Simulation summary

| compound | space group | system | method | Seebeck coefficient at 900 K (doping 1e+18 per cm³) [μV/K] | Seebeck coefficient at 900 K (doping 1e+19 per cm³) [μV/K] | Seebeck coefficient at 900 K (doping 1e+20 per cm³) [μV/K] | Seebeck coefficient at 900 K (doping 1e+21 per cm³) [μV/K] |
|---|---|---|---|---|---|---|---|
| Sr2Mg(BO3)2 | R-3m, rhombohedral | electrons as charge carriers | r2SCAN + SOC | -563 | -366 | -181 | -68 |